According to r2SCAN+U, cobalt iron oxide (CoFeO₃) (C2/m) has a formation energy per atom of -1.39 eV per atom. At the r²SCAN level, strontium manganese palladium antimonide (Sr₂Mn₂PdSb₄) (P4mm) shows a total magnetic moment per atom of 0.00 μB/atom.